First-principles data

r2SCAN gives monoclinic Zr₅Os (#12) a theoretical band gap E_g of 0.00 eV.
r2SCAN+rVV10 gives monoclinic Y₆B₇F₆ (#12) a lowest plasma energy ħω_p over all polarisations of 0.76 eV, a solar-weighted absorptance of a planar surface of 60 %, a quasi-static Q_LSPR (−ε_1/ε_2) at 633 nm of 0.00, a power reflection coefficient at 633 nm of 22 %, a visible light transmittance of a film 10 nm thick of 66 % and a difference in %R between polarizations (λ = 633 nm) of 6 points.
HSE06 gives orthorhombic PtSnSe (#29) a theoretical minimum direct band gap of 0.91 eV, a mass per unit volume of 10.51 g/cm³ and a decomposition energy ΔE_d (compound minus competing phases) of -110 meV per atom.
r2SCAN gives V2FeH2 (I4/mmm) a magnetic moment of 0.00 Bohr magnetons per atom.
r2SCAN+rVV10, for the best-conducting or the mean polarisation gives orthorhombic AgSn₂SbTe₄ (#65) (remark: above a zero of ε1 at 0.24 eV that is too damped to count) an energy of the lowest-lying plasmon mode for the most conducting or the mean polarization of 15.21 eV.
r2SCAN predicts that NaBi2InO6 (P21) has a formation energy of -1.40 eV per atom.
r2SCAN+rVV10 gives SnF3 (R-3) an average volume per atom of 15.8 Å³/atom.
HSE06 predicts that Pb2(BF4)F3 (P31m) has a theoretical band gap E_g of 4.90 eV.